compound & symmetry & system & method & DOS near E_F (about ±0.4 eV) [states/eV per atom] & spin polarization near E_F [%] & total spin magnetic moment of the cell [μB] & maximum local spin moment [μB] \\
\hline
Fe2Co3Pd3 & P-4m2 & neutral B at an interstitial site, 32-atom cell & PBEsol & 0.792 & -54.38 & 45.64 & 3.060 \\